CaInO2Cl in C2/m by r²SCAN+rVV10 -> CB to CB+1 separation ΔE at the CBM k-point 3.04 eV, smallest energy separation to the next band among states near the valence band maximum 0.00 eV, hole effective mass in the lightest direction 2.27 m0, effective hole mass mh* along the direction of largest mass 45.59 m0, energy separation between the VBM and the opposite-spin valence band edge 0.00 eV, energy separation to the next band at the valence band maximum 0.30 eV
Hf24Mo8C32O in Cm, no spin by DFT (r2SCAN) -> calculated VBM–CBM gap 0.00 eV
PbMgF6 in R-3, (0001) surface by DFT (r2SCAN) -> γ_surf 0.59 J m⁻²
CrP3O9 in P21/c by r²SCAN+U (remark: the magnetic order is undecided) -> net spin moment 0.00 μB per atom
BiMg2O4 in Pmna by DFT (r2SCAN) -> atomic volume 12.7 Å³ per atom
Pr2BeSb4 in P-4m2 by r²SCAN+rVV10 -> elastic shear modulus 36 GPa, Young's modulus 92 GPa
SrCd2As2 in P-3m1 by DFT (r2SCAN) -> high-frequency dielectric constant ε∞ (r2SCAN) 11.26
Ti8Mo2Rh in C2/m by DFT (r2SCAN) -> atomic volume 16.2 Å³ per atom
cesium hexahydroperoxostannate in P-3 by r²SCAN+rVV10 -> crystal density 3.94 g cm⁻³, formation energy with respect to competing phases 217 meV atom⁻¹, atomization energy per atom 3.39 eV per atom
LaBi3Ti3O12(311) surface in Pc by HSE06, as a correction to r²SCAN+rVV10 (remark: from the mean of two faces 0.5 eV apart; a learned potential puts a cut that couldn't be used 0.12 J/m² lower) -> ionization energy (HSE06) 7.34 eV, EA (HSE06) 3.54 eV
Hf3SiC2(10-10) surface in P63/mmc by the study of adsorption in HSE06 (starting from r²SCAN's structures) -> adsorption energy E_ads of CO calculated with the HSE06 hybrid functional -1.497 eV
SrZrSi2O7(100) surface in P21/c by DFT (r2SCAN) -> γ_surf 0.96 J m⁻²
Zr3TiO8 in I-42m by hybrid DFT (HSE06) -> formation energy from the elements -3.47 eV per atom
Ce2Co3Ge5 in Ibam by DFT (r2SCAN) -> formation energy from the elements -0.54 eV per atom
MnPt6Zn5 in Cmmm, (032) surface by DFT (r2SCAN) -> work function φ 4.72 eV
CaZn2Ge2(112) surface in I4/mmm by the study of adsorption in the RPA (on RPBE's orbitals and structures) -> RPA site-preference energy of CO (top minus best other site) -0.44 eV
CaTa11N12(10-10) surface in R32 by DFT (r2SCAN) -> work function φ 4.20 eV
MgCdSi2P4(110) surface in I-4 by DFT (r2SCAN) -> semilocal electron affinity χ = E_vac − EC 3.96 eV, IE (semilocal DFT) 5.68 eV
Co2ZnB in C2/m by r²SCAN+rVV10 -> atomic volume 9.8 Å³ per atom
CuGeAsSe in R3m, (0001) surface by RPBE -> E_ads of CO (RPBE) -0.57 eV
Tl2GeSe3 in P-1 by DFT (r2SCAN) -> net spin moment 0.00 μB per atom
DyCuIn in F-43m by DFT (r2SCAN) -> formation energy from the elements -0.40 eV per atom
Y3Ni2Ge3 in Cmcm by DFT (r2SCAN) -> ρλ product 30.1 10⁻¹⁶ Ω m², ρλ along the best axis 21.9 10⁻¹⁶ Ω m², (ρλ)_max (worst axis) 44.4 10⁻¹⁶ Ω m², signed spin polarisation of the current (majority +, minority −) 0.00 %
Cd2SnSiAs4 in I-4, (102) surface by r²SCAN+rVV10 -> γ_surf 0.74 J m⁻²